First-principles data

Crystal	Symmetry	System	Functional	Remark	Work function φ [eV]
Au2Cu8Si	-	film with its surfaces parallel to the (100) planes, film thickness ~13 Å, plane indexed on the ordered lattice	r²SCAN	-	4.62
ScZr4In	Cmmm	(010) surface, 7.1 Å film	r²SCAN	-	3.86
monoclinic Ni3AgSn3	Cm	(010) surface, film thickness 6.1 Å	GGA-PBEsol	-	4.48
cubic ScZrNi2	Fm-3m	(110) surface, film thickness 11.1 Å	optB86b-vdW	-	3.73
rhombohedral MgSc2O	R3m	(11-20) surface, film thickness 6.4 Å	r²SCAN	-	3.15
tetragonal NbNiSi	P4/nmm	(100) surface, film thickness 3.5 Å	LDA	-	4.52
tetragonal RuNi2Ga3	P4/mmm	(110) surface, film thickness 8.5 Å	GGA-PBEsol	-	4.83
hexagonal Zr3RhNi2Ga3	P-62m	(10-10) surface, film thickness 17.9 Å	HISS	doubtful: the k-mesh, or the interpolation on it, may be too coarse	4.02
Au2SnBi	Pmmn	(100) surface, 8.8 Å film	v2-sregTM	-	4.35
HfPt3Se8	-	Fe substituting for Pt (site 2 of 2) in a sheet, 1 in 9	HSE	-	5.70
tetragonal Y4AgZn	P4/mmm	(101) surface, film thickness 10.2 Å	HISS	-	2.97
Ir5CuAl4	P4/mmm	(110) surface, 6.3 Å film	r²SCAN	-	5.09
monoclinic TiSnSSe3	Cm	2D form, 2-layer	rVV10	doubtful	5.89
tetragonal WCr	P4/nmm	(001) surface, film thickness 12.0 Å	HSE	-	4.31
BaPdAg2	R-3m	(11-20) surface, 9.3 Å film	r²SCAN	-	3.34
Nb2Pd	Fmmm	(100) surface, 9.0 Å film	GGA-PBEsol	-	3.97
Sc2Co2Zn	Immm	(100) surface, 9.8 Å film	r2SCAN+rVV10	-	3.97
CoSe2	C2/m	(100) surface, 8.8 Å film	GGA-PBEsol	-	5.13
monoclinic Rh2Cu5	C2/c	(100) surface, film thickness 11.4 Å	mBEEF	-	4.49
tetragonal Sc3GeN	P4/mbm	(100) surface, film thickness 12.2 Å	r²SCAN	-	2.62
CaZnPb	P63mc	(11-20) surface, 11.8 Å film	r2SCAN+SOC	-	3.63
Rh2B	Pnma	(010) surface, 7.5 Å film	WC	-	4.99
monoclinic Ni3AgSn2Bi	Cm	(010) surface, film thickness 10.4 Å	HISS	-	4.56
WAs2	Cmc21	(010) surface, 11.7 Å film	LDA	-	4.97